{"compound": "non-crystalline In-Ga oxide of metal composition In:Ga = 1:2", "system": "Ga atom (with a share of the trapped electrons; neighbours O at 1.92, 1.94 and 1.95 Å; nearest metal Ga at 2.68 Å; 1.64 Å from the defect) at an O vacancy (charge 0; the missing O was bonded to 3 Ga; nearest metals Ga at 1.5 Å, Ga at 1.6 Å, Ga at 2.6 Å, In at 3.1 Å and Ga at 3.4 Å)", "method": "r²SCAN", "remark": "such values missed their lab check; a learned potential made the glass", "C_Q(⁷¹Ga) [MHz]": -22.6, "quadrupole asymmetry parameter η": 0.77}